Within HSE06 on r2SCAN+rVV10 geometries, a freestanding ZrO2 membrane with (010) faces and 6 cation layers, derived from the centrosymmetric Pbcn polymorph (indexed on a 5.0 × 5.6 × 5.2 Å cell, bare) (remark: not checked against measurements; the Pbcn crystal isn't quite a minimum; the film left that phase as it relaxed, and what it became depends on the search; the k-mesh can miss a band edge) is found to have an ionisation potential averaged over the two faces of 8.27 eV, an electron affinity averaged over both surfaces of 3.30 eV and a computed band-gap energy (counting any surface states) of 5.0 eV.